HSE06 predicts that monoclinic Hg3STeSe in P21 (remark: doubtful: it includes the strain energy of another functional's geometry) has an energy of mixing ΔE_mix (reference states: Hg3SSe2 and Hg3STe2, both in space group Cmc21) of 2.893 meV/atom.